Calculated properties

K (Im-3m)
functional: GGA-PBEsol
bulk modulus K: 4 GPa
experimental value: bulk modulus 3.1 GPa (293 K)